Computed values

r2SCAN predicts that Na6Mn5Se8 [C2] has a volume of 25.2 Å³/atom. HSE06 predicts that K3ReO2(CN)4 [P-1] has a calculated least direct gap of 3.93 eV. PBE predicts that Zn2TiO4 [Imma] has a shear modulus of 59 GPa and a Young's modulus of 157 GPa. r2SCAN predicts that Ta2CP [P63/mmc] has a shear modulus of 154 GPa and a Young's modulus of 383 GPa. r2SCAN predicts that LiTaF6 [P42/m] has a formation energy of -3.44 eV/atom. PBEsol gives FeCo2Be [Fm-3m] a volume of 9.8 Å³/atom. PBE predicts that antiperovskite Ca3TlN has a magnetic moment of 0.00 μB/atom. r2SCAN gives YMg2Rh3 [P-3m1] a magnetic moment of 0.00 μB/atom. r2SCAN predicts that KCuH2 [C2/c] (along: 0 0 1) has an ideal tensile strength of 12.5 GPa and a tensile strain at the peak stress of 16 %. PBE gives BaAuTl3 [I4mm] a magnetic moment of 0.00 μB/atom. r2SCAN predicts that Mg5RhPt4 [P4/mmm] (no spin) has a shear modulus of 55 GPa and a Young's modulus of 146 GPa. HSE06 predicts that Na2FeIO6 [P21/c] has a volume of 10.9 Å³/atom.